## NbNiGe [Pnma]
DFT (PBEsol) results
formation energy from the elements: -0.58 eV/atom

## Rh-In-Sn compound Rh2In2Sn [#127]
optPBE-vdW results
remark: doubtful: it includes the strain energy of another functional's geometry
formation energy from the elements: -0.25 eV/atom

## magnesium silicide Mg2Si [#189]
r2SCAN+rVV10 results
remark: doubtful: it includes the strain energy of another functional's geometry
formation energy from the elements: -0.11 eV/atom
experimental value: Mg2Si (cubic, Fm-3m): formation enthalpy -63.59 kJ/mol

## As7Cd4Ge4P [#160]
r2SCAN meta-GGA results
remark: doubtful: it includes the strain energy of another functional's geometry
formation energy from the elements: -0.03 eV/atom

## Mo-Ir-Al compound MoIr5Al4 [#123]
PET-MAD-S 1.6 (machine-learned potential) results
formation energy from the elements: -0.85 eV/atom

## calcium hafnium zirconium nitride Ca3HfZr2N6 [#12]
r2SCAN+rVV10 results
formation energy from the elements: -1.86 eV/atom

## O4STe3Zr4 [#8]
r2SCAN+D3(BJ) results
formation energy from the elements: -2.32 eV/atom

## Ca-Pd-Au compound Ca3Pd2Au7 [#12]
PET-MAD-S 1.6 (machine-learned potential) results
formation energy from the elements: -0.58 eV/atom

## Ca3O5S [#44]
DFT (PBEsol) results
formation energy from the elements: -1.95 eV/atom

## ZrGeO4 [I41/amd]
r2SCAN meta-GGA results
formation energy from the elements: -2.83 eV/atom

## Ag-Zn-In-Ga compound Ag4Zn4InGa3 [#156]
r2SCAN meta-GGA results
formation energy from the elements: 0.06 eV/atom

## Ba4AgAuO6 [Cmcm]
SevenNet-0+D3(BJ) (machine-learned potential) results
formation energy from the elements: -1.96 eV/atom

## NOZr3 [#161]
MACE-MPA-0 (machine-learned potential) results
formation energy from the elements: -1.80 eV/atom

## TaTi2O6 [P-31m]
SevenNet-0 (machine-learned potential) results
formation energy from the elements: -2.97 eV/atom

## molybdenum selenide MoSe2 [#205]
r2SCAN meta-GGA results
formation energy from the elements: -0.35 eV/atom
experimental value: MoSe2 (P63/mmc): formation enthalpy -234.4 kJ/mol, or -0.8098 eV/atom (298 K, fluorine combustion calorimetry)

## Al6P5Sb [#5]
PBEsol+D3(BJ) results
remark: doubtful: it includes the strain energy of another functional's geometry
formation energy from the elements: -0.40 eV/atom

## magnesium nickel palladium oxide Mg2NiPdO6 [#146]
DFT (PBEsol) results
formation energy from the elements: -1.52 eV/atom

## Cl4NaOTa [#12], freestanding sheet, 1 layer thick
MACE-MPA-0+D3(BJ) (machine-learned potential) results
formation energy from the elements: -1.91 eV/atom

## Hf3Ti3CoSb2 [P-62m]
optB88-vdW results
formation energy from the elements: -0.39 eV/atom

## CHf3Sb [#63]
DFT (PBEsol) results
formation energy from the elements: -0.77 eV/atom

## LaTi2Ga4 [I4/mmm]
r2SCAN+SOC results
remark: doubtful: it includes the strain energy of another functional's geometry
formation energy from the elements: -0.54 eV/atom

## hafnium tantalum carbide HfTa4C5 [#87]
PET-OMat-S (machine-learned potential) results
formation energy from the elements: -0.73 eV/atom

## OSeZn2 [#122]
HSE06 hybrid DFT results
formation energy from the elements: -1.11 eV/atom

## Hg4STe6Zn3 [#8]
r2SCAN meta-GGA results
formation energy from the elements: -0.35 eV/atom

## Al6AsIn2PSb6 [#8]
r2SCAN meta-GGA results
formation energy from the elements: -0.29 eV/atom

## Ta-V-Mo compound Ta2V3Mo [#166]
r2SCAN meta-GGA results
formation energy from the elements: -0.18 eV/atom

## NbNi2SeTe2 [#11]
SCAN+rVV10 results
remark: doubtful: it includes the strain energy of another functional's geometry
formation energy from the elements: -0.46 eV/atom

## iron aluminum gallium boride Fe6Al2GaB6 [#12]
DFT (PBEsol) results
formation energy from the elements: -0.41 eV/atom

## ZnCdHg2Te4 [P-42m]
MACE-MPA-0 (machine-learned potential) results
formation energy from the elements: -0.33 eV/atom

## ReS4Se2W2 [#8], freestanding sheet, 1 layer thick
DFT-LDA results
remark: doubtful: it includes the strain energy of another functional's geometry
formation energy from the elements: -0.64 eV/atom

## Hf4Se3Te [#5]
optB88-vdW results
remark: doubtful: it includes the strain energy of another functional's geometry
formation energy from the elements: -0.95 eV/atom

## La-Co-Ag compound La2CoAg [#11]
HSE06 hybrid DFT results
remark: doubtful: it includes the strain energy of another functional's geometry
formation energy from the elements: 0.00 eV/atom